Calculated properties

Within r2SCAN+rVV10, IrBiO3 in Cc is found to have a density of 10.88 g cm⁻³, a signed distance to the hull of all other phases (positive above) of 100 meV/atom, a cohesive energy per atom of 4.77 eV atom⁻¹ and a density of states at the Fermi level of 0.31 per eV per atom.
Al3Co3Mn in R-3m was studied in DFT (r2SCAN), where its density equals 5.73 g cm⁻³, its signed distance to the hull of all other phases (positive above) equals 195 meV/atom, its cohesive energy per atom equals 4.31 eV atom⁻¹ and its density of states at the Fermi level equals 0.41 per eV per atom.
Cu5CaO6 in P42/mmc was studied in r2SCAN+U, where its density equals 5.75 g cm⁻³ and its signed distance to the hull of all other phases (positive above) equals 111 meV/atom.
Mo2HfO6 in P42/mnm was studied in DFT (r2SCAN), where its density equals 7.29 g cm⁻³, its signed distance to the hull of all other phases (positive above) equals 116 meV/atom, its cohesive energy per atom equals 6.41 eV atom⁻¹ and its density of states at the Fermi level equals 0.24 per eV per atom.
rocksalt CoO in Fm-3m was studied in r2SCAN+U, where its density equals 6.43 g cm⁻³ and its signed distance to the hull of all other phases (positive above) equals -75 meV/atom. Measurements on it find a density of 6.45 g/cm³ (fcc).
Within r2SCAN+rVV10, Al2DyPBr6 in P3 is found to have a density of 4.19 g cm⁻³ and a signed distance to the hull of all other phases (positive above) of 67 meV/atom.
Within r2SCAN+rVV10, Si2Se3 in P63/mmc is found to have a density of 4.67 g cm⁻³, a signed distance to the hull of all other phases (positive above) of 232 meV/atom, a cohesive energy per atom of 3.77 eV atom⁻¹ and a density of states at the Fermi level of 0.21 per eV per atom.
BaB3C2N in Amm2 was studied in DFT (r2SCAN), where its density equals 3.66 g cm⁻³, its cohesive energy per atom equals 6.45 eV atom⁻¹ and its density of states at the Fermi level equals 0.012 per eV per atom.
Within r2SCAN+U, W2Cr3O10 in P42nm is found to have a density of 7.20 g cm⁻³ and a signed distance to the hull of all other phases (positive above) of 5 meV/atom.
Within r2SCAN+rVV10, ZrHPO4F2 in P2 is found to have a density of 3.65 g cm⁻³, a signed distance to the hull of all other phases (positive above) of 44 meV/atom and a cohesive energy per atom of 5.66 eV atom⁻¹.
Ta2TiGa2Sr2O10 in Imm2 was studied in DFT (r2SCAN), where its density equals 5.91 g cm⁻³ and its cohesive energy per atom equals 6.22 eV atom⁻¹.
Within r2SCAN+rVV10, Nb3SbS6 in P-62m is found to have a density of 4.85 g cm⁻³, a signed distance to the hull of all other phases (positive above) of 33 meV/atom, a cohesive energy per atom of 5.25 eV atom⁻¹ and a density of states at the Fermi level of 0.04 per eV per atom.
Within DFT (r2SCAN), TaInN in Cmc21 is found to have a density of 10.63 g cm⁻³, a cohesive energy per atom of 5.89 eV atom⁻¹ and a density of states at the Fermi level of 0.21 per eV per atom.
RhZnLa2Se6 in R-3m was studied in r2SCAN+rVV10, where its density equals 6.02 g cm⁻³, its signed distance to the hull of all other phases (positive above) equals 346 meV/atom, its cohesive energy per atom equals 4.37 eV atom⁻¹ and its density of states at the Fermi level equals 0.36 per eV per atom.
Within DFT (r2SCAN), La2Sr3As4 in P21/c is found to have a density of 5.19 g cm⁻³, a signed distance to the hull of all other phases (positive above) of 44 meV/atom and a cohesive energy per atom of 4.28 eV atom⁻¹.
Within DFT (r2SCAN), Si2B11P in Cm is found to have a density of 2.54 g cm⁻³ and a signed distance to the hull of all other phases (positive above) of 5 meV/atom.
Pb3S in C2/m was studied in r2SCAN+rVV10, where its density equals 9.51 g cm⁻³, its signed distance to the hull of all other phases (positive above) equals 31 meV/atom, its cohesive energy per atom equals 3.40 eV atom⁻¹ and its density of states at the Fermi level equals 0.26 per eV per atom.
Within DFT (r2SCAN), TaSc2N3 in P63/mmc is found to have a density of 7.95 g cm⁻³, a cohesive energy per atom of 7.04 eV atom⁻¹ and a density of states at the Fermi level of 0.049 per eV per atom.
Within r2SCAN+rVV10, BiBO3 in P6322 is found to have a density of 6.84 g cm⁻³ and a cohesive energy per atom of 5.44 eV atom⁻¹.
Within DFT (r2SCAN), RuFe17Cu12O40 in C2/m is found to have a density of 5.56 g cm⁻³, a signed distance to the hull of all other phases (positive above) of 48 meV/atom, a cohesive energy per atom of 4.81 eV atom⁻¹ and a density of states at the Fermi level of 0.18 per eV per atom.
RhCo2 in P-3m1 was studied in r2SCAN+rVV10, where its density equals 10.22 g cm⁻³, its signed distance to the hull of all other phases (positive above) equals 68 meV/atom, its cohesive energy per atom equals 5.21 eV atom⁻¹ and its density of states at the Fermi level equals 1.09 per eV per atom.
Within DFT (r2SCAN), AgZn5C3 in P-3 is found to have a density of 6.62 g cm⁻³, a signed distance to the hull of all other phases (positive above) of 72 meV/atom, a cohesive energy per atom of 3.62 eV atom⁻¹ and a density of states at the Fermi level of 0.15 per eV per atom.
Within r2SCAN+U, MoSbO4 in P-421m is found to have a density of 6.51 g cm⁻³ and a signed distance to the hull of all other phases (positive above) of -5 meV/atom.
Within r2SCAN+U+rVV10, VAuCl6 in P21/c is found to have a density of 3.80 g cm⁻³ and a signed distance to the hull of all other phases (positive above) of 20 meV/atom.
Hf2SiN4 in Fddd was studied in DFT (r2SCAN), where its density equals 8.96 g cm⁻³, its signed distance to the hull of all other phases (positive above) equals 101 meV/atom and its cohesive energy per atom equals 6.80 eV atom⁻¹.
Pt2FeW in I4/mmm was studied in DFT (r2SCAN), where its density equals 18.10 g cm⁻³, its cohesive energy per atom equals 6.21 eV atom⁻¹ and its density of states at the Fermi level equals 0.70 per eV per atom.
AlZrMoS5 in Imm2 was studied in r2SCAN+rVV10, where its density equals 3.93 g cm⁻³, its signed distance to the hull of all other phases (positive above) equals 29 meV/atom, its cohesive energy per atom equals 5.22 eV atom⁻¹ and its density of states at the Fermi level equals 0.10 per eV per atom.
Within DFT (r2SCAN), Rh3Ru4Co in P-6m2 is found to have a density of 12.03 g cm⁻³, a signed distance to the hull of all other phases (positive above) of 89 meV/atom, a cohesive energy per atom of 5.70 eV atom⁻¹ and a density of states at the Fermi level of 1.00 per eV per atom.
Within r2SCAN+rVV10, ScCoNi3As4 in P63/mmc is found to have a density of 7.07 g cm⁻³, a signed distance to the hull of all other phases (positive above) of 306 meV/atom, a cohesive energy per atom of 4.30 eV atom⁻¹ and a density of states at the Fermi level of 0.56 per eV per atom.
Within DFT (r2SCAN), Mn8Ba8O21 in C2 is found to have a density of 6.11 g cm⁻³, a signed distance to the hull of all other phases (positive above) of 46 meV/atom and a cohesive energy per atom of 5.31 eV atom⁻¹.
AlAu in Cmcm was studied in DFT (r2SCAN), where its density equals 11.05 g cm⁻³, its cohesive energy per atom equals 3.87 eV atom⁻¹ and its density of states at the Fermi level equals 0.244 per eV per atom. Experiment gives AlAu (distorted MnP (B31) type, P21/m) a density of 11 g/cm³ (X-ray density, Guinier X-ray diffraction).
Within DFT (r2SCAN), Hf7Si in P-6m2 is found to have a density of 12.72 g cm⁻³, a signed distance to the hull of all other phases (positive above) of 231 meV/atom, a cohesive energy per atom of 6.22 eV atom⁻¹ and a density of states at the Fermi level of 0.78 per eV per atom.